DFT results

GGA-PBEsol run on triclinic Ag2HgGeSe2Te2 (space group P1) finished: E_form = -0.05 eV per atom
vdW-DF3-opt1 run on AlB2P2Sb (space group P3m1) finished: E_form = -0.02 eV per atom
LDA run on cubic germanium tetrahydride (space group I-43m) finished: E_form = 0.06 eV per atom
RPA@r2SCAN run on K2TeO4 (space group I4/mmm) (remark: doubtful: it includes the strain energy of another functional's geometry) finished: E_form = -1.58 eV per atom